Calculated properties

compound	symmetry	system	method	remark	result
interstitial N near the interface of Si4O5N2 on Si(001)	-	1.5 Å into the Si from interface 2, bonded to 3 Si at charge +1, bonded to 2 Si at charge -1	HSE	one site in one model; includes a wider rearrangement of the stack; its rebonding leaves an atom further out short of a bond; this method missed its lab check; includes rebonding	ε$_{vert}$(-1→0) − E$_V$(Si) 0.14 eV; structural relaxation energy after vertical charging, q = -1 to q = 0 0.75 eV; total mass-weighted displacement, 0/-1 12.1 amu^½ Å
clean bixbyite-type In$_2$O$_3$(111) surface	-	band of the Hf-Cl stretch of Cl bonded to Hf (mixed with the In-O stretch of O bonded to Hf and two In; the higher in wavenumber of 2 such; one mode per cell) at the reacting site after the step HfCl4 → HfCl3* + Cl*, in-plane cell area of 1.8 nm²	r²SCAN+rVV10	not checked against measurements; the product may have lower forms	IR intensity per cell from the dynamic dipole normal to the surface 7.2 km/mol
non-crystalline Ga-Zn oxide of metal composition Ga:Zn = 1:1	-	O atom (neighbours Ga at 1.84 Å (which has 4 O), Zn at 1.99 Å (3 O), Ga at 2.17 Å (5 O), Zn at 2.24 Å (3 O); 2.89 Å from the defect) at an O vacancy holding one H (charge -1; as H on metal; the missing O was bonded to 1 Ga and 2 Zn; nearest metals Ga at 1.7 Å, Zn at 2.0 Å, Zn at 2.3 Å, Zn at 2.8 Å and Ga at 3.6 Å)	LAK ΔSCF on r²SCAN geometries	not checked against measurements; a learned potential made the glass; it may ionize in a larger cell; metals trap two of the electrons; without the cell's charged background, about 0.2 eV higher per unit of positive charge	ΔBE(O 1s) relative to the O mean in the defect-free film -0.22 eV
zb-GaN:Zn,Mo with Zn on 37.5% and Mo on 12.5% of cation sites	-	fully relaxed Ga$_{24}$Zn$_{18}$Mo$_6$N$_{48}$ supercell, one special quasi-random structure	r²SCAN+rVV10	-	effective number of nearest neighbors of Ga 3.8; mean bond distance of Ga to its bonded neighbours 1.938 Å; effective number of nearest neighbors of Zn 3.7; mean bond distance of Zn to its bonded neighbours 2.007 Å; effective number of nearest neighbors of Mo 3.9; mean bond distance of Mo to its bonded neighbours 1.866 Å
In2O3 (Ia-3) with Br on 2.08% of the O sites (9.5×10²⁰ cm⁻³)	-	periodic array of neutral dopants, at the undoped r2SCAN lattice, no spin-orbit coupling	LAK on r²SCAN geometries	not checked against measurements	Fermi level position above the conduction band edge of the undoped host in the rigid-band approximation (RBA) at the same electron count 1.172 eV; rigid-band DOS at E$_F$ of the host at the same n-type carrier concentration 1.6e+21 per eV per cm³
HfZrO4	Pc	Y on Zr's site, net spin 1 μB at charge 0 and 0 μB at charge -1	HISS	the same atoms are lower as another defect; the host also self-traps holes; such values missed their lab check	vertical photoionisation energy for hole release from charge state 0 2.51 eV
NH$_2$ on Rh(111) + 2.5 Me-amd/nm² precoverage	-	1.57 nm² cell, Me-amd: N,N'-dimethylacetamidinate	r²SCAN+rVV10//rev-vdW-DF2	the same calculation in rev-vdW-DF2 missed its lab check on clean surfaces; the slab's lower magnetic state isn't used; the clean surface's cell may differ in width	adsorption energy difference from the bare surface (positive if weaker) 0.14 eV
clean AlAs(110) surface	-	reaction H2Se(g) → SeH* + H* (dissociative adsorption; SeH goes to the Al atom and H to the As atom) at two bonded surface atoms (bare Al and bare As), in-plane supercell area of 1.36 nm²	HSE06-D3(BJ)//r²SCAN+rVV10	r2SCAN+rVV10 missed its lab check on barriers	barrier height ΔE‡ referenced to the adsorbed reactant state 0.78 eV; transition-state energy relative to the separated reactants -0.44 eV; reverse activation barrier E$_a$,r 1.09 eV
F-43m ZnTe host with bromine incorporated at 1.56% of the tellurium lattice positions (2.8×10²⁰ cm⁻³)	-	non-SOC calculation, ordered array of charge-neutral dopants, undoped r2SCAN+rVV10 cell parameters	TASK on r²SCAN geometries	the same calculation in HSE06 missed its lab check; the sampled k-points may miss some valleys	optical (conductivity) effective mass of electrons 0.254 m₀; Drude plasma frequency 1.23 eV
amorphous multicomponent oxide with In, Ga and Zn cations in a mole ratio of 3:1:1	-	O atom (bonded to 2 In and 2 Ga at 1.85 to 2.33 Å), pristine, quenched model 8	LAK on r²SCAN geometries	such values missed their lab check; a learned potential made the glass	¹⁷O quadrupole coupling constant (C_Q) 1.92 MHz
(101) surface of α-cristobalite SiO$_2$ with 4.9 Q³ silanols/nm²	-	band of the bend of OH bonded to Hf and Si (the lower in wavenumber of 2 such; one mode per cell) at the reacting site before the step Hf-O-H* + AlMe3 → Hf-O-AlMe2* + CH4 (earlier: HfCl4 binds at O-H and loses Cl as HCl, then H2O replaces the grafted group's Cl with OH, releasing HCl (three times)), in-plane cell area of 1.6 nm²	r²SCAN+rVV10	not checked against measurements; less sure, as it couples to atoms that were held	IR intensity per cell from the dynamic dipole normal to the surface 17 km/mol
Si	Fd$\bar{3}$m, cubic	mode I cleavage on (310), cleaved along a stepped path, lateral cell parameters 10.18 Å, 10.18 Å and 115°	r²SCAN+rVV10 on r²SCAN geometries	not checked against measurements	relaxed cleavage energy (sum over both faces, most stable structure found in r2SCAN) 3.56 J m-2
4H-SiC	-	V$_\text{Si}$–V$_\text{C}$ complex, global-minimum configuration found for each charge state	DD-r²SCAN	not checked against measurements	defect relaxation volume in charge state -1 at E$_F$ = E$_{VBM}$ -0.3 Å3; relaxation volume for q = -1, E$_F$ at the CBM -0.7 Å3; linear strain dependence of the formation energy under in-plane biaxial tension on (001), defect charge -1, Fermi level pinned at the valence band edge 85 meV/%; lowest slope of formation energy vs. tensile strain among defect orientations, uniaxial stress along [100], charge -1, Fermi level at the valence band maximum -12 meV/%; strain coefficient of the formation energy (tension positive) for uniaxial loading along [100] with free lateral relaxation, most positive over orientations, charge -1, Fermi level at E$_V$ 57 meV/%
Mo((CH$_3$)$_3$CN)2Cl$_2$* -> Mo((CH$_3$)$_3$CN)Cl$_2$* + (CH$_3$)$_3$CN* on Mo(110) with 24.0×10¹⁴ B cm⁻² preadsorbed	-	in-plane cell area 1.75 nm²	rev-vdW-DF2	the barrier may be far too high, as the path may not begin at the reactant's lowest pose; the search may have missed a lower arrangement of the layer	molybdenum-nitrogen distance in the activated complex (bond being broken) 3.23 Å; absolute value of the transition-state imaginary frequency, frozen slab 127 cm^-1; net QTAIM charge on the adsorbate in the transition state -0.52 e; zero-point energy contribution to the forward activation barrier -0.12 eV
reactant complex of the gas-phase reaction MoO2(acac)2 + C6H5OH → MoO2(OC6H5)(acac) + Hacac	-	singlet; second reactant: a molecular model of a phenolic hydroxyl; surface modeled: an oxidised carbon mask, or a resist; Hacac: acetylacetone (enol), acac: acetylacetonate	PBE0-D3(BJ)//ωB97X-D3(BJ)	not checked against measurements	ΔH_298 with respect to the isolated reactants -52.7 kJ mol⁻¹
ScF3(100) at its fivefold site	-	ligand transfer F* + TiCl4 → Cl* + TiFCl3, which hands Cl to a top Sc atom (originally bonded to 5 F; already with 1 Cl in place of as many F), 1.62 nm² cell	ωB97M-V//r²SCAN+rVV10	not checked against measurements; other bonds change too	overall reaction energy, separated reactants to separated products -0.02 eV
a-SiC:H with 42 at.% H (modeled as Si$_{40}$C$_{44}$H$_{60}$)	-	reaction Si-C + HCl → Si-Cl + H-C of one molecule with one Si-C bond, at one 1.9 Å bond chosen for a low-lying TS, where the attacked Si has 4 C neighbors and the leaving C has 4 Si, at 84°, 104° and 136° to the bond	rev-vdW-DF2 on r²SCAN+rVV10 geometries	the same calculation in r2SCAN+rVV10 missed its lab check on reaction energies; the glass is a bond-switching model	Δ$_r$E relative to the infinitely separated molecule and glass, negative if exoergic 0.06 eV
Os	P6$_3$/mmc, hexagonal	magnesium diffusing by the vacancy mechanism, replacing osmium, with an osmium-site vacancy as its partner	RPBE on r²SCAN geometries	the same calculation in r2SCAN missed its lab check on differences between solutes	E$_a$ for diffusion, equilibrium c$_v$ 5.68 eV; activation energy of diffusion at a fixed vacancy concentration 2.60 eV
I loss from adsorbed AlI$_3$ to give AlI$_2$* and I* on the Al/Ni termination of NiAl(110) after preadsorption of 3.2 CH$_2$CHCH$_2$/nm²	-	in-plane cell area 0.94 nm²	rev-vdW-DF2	this method missed its lab check on clean surfaces' barriers; the layer rearranges into a higher form than its reference, and a lower one may exist; the surface itself rearranges	E$_{TS}$ − E$_{IS}$, with the adsorbed reactant as initial state 0.38 eV
gas-phase ion-pair formation e⁻ + TiCl3(hmds) → TiCl2(hmds)⁺ (rearranged) + Cl⁻ + e⁻	-	hmds: bis(trimethylsilyl)amido	ωB97M-V//ωB97X-D3(BJ)	not checked against measurements	0 K thermochemical limit for the reaction 6.93 eV
O_i point defect near the interface of a-La$_2$O$_3$ on a-SiO$_2$	-	d = 3.2 Å from interface 1 into a-La$_2$O$_3$, first shell: 4 La / 1 O (charge +2), 4 La (charge -2)	HSE	one site in one model; the defect moves or rebonds away from this site	net spin magnetic moment in charge state +2 0.00 μB; O–O bond length, the shortest bond of the O atom, in charge state +2 1.464 Å; q$_{IAO}$(O), charge state +2 -0.45 e
Pd$_2$Si	P$\bar{6}$2m, hexagonal	Cd$_\text{Si}$ center, energetically preferred site among the inequivalent ones	RPBE on r²SCAN geometries	not checked against measurements	solution energy of Cd relative to bulk Cd and bulk Si 1.03 eV
Al$_2$O$_3$-covered Al$_{0.25}$Ga$_{0.75}$N(0001)	-	added O atom (bonded to 3 Ga at 1.91 to 1.93 Å; 1.2 Å into the Al0.25Ga0.75N from the interface at the N face (000-1) of Al0.25Ga0.75N) at an N dangling bond (backed by three Ga) with O in place of the N (charge 0; 1.2 Å into the Al0.25Ga0.75N from the interface at the N face (000-1) of Al0.25Ga0.75N) in a stack	HSE06 ΔSCF	atoms' shifts narrowly missed their lab check; one small model of the interface; the glass has partly ordered; includes this model's interface dipole	ΔE$_B$(O 1s) referenced to the average line position inside the a-Al$_2$O$_3$ layer without the defect -0.03 eV
Ga vacancy near the pseudomorphic Al$_{0.25}$Ga$_{0.75}$N/GaN(0001) interface	-	in Al$_{0.25}$Ga$_{0.75}$N, 1.6 Å from interface 1 (GaN (0001), Ga face, against Al$_{0.25}$Ga$_{0.75}$N), 4 N first neighbours	TASK	one site in one model; shallow levels aren't counted; the defect moves or rebonds away from this site	equilibrium trap charge state with the Fermi level at E$_v$ of GaN 3 e; lowest-energy charge state with the Fermi level at the GaN CBM -3 e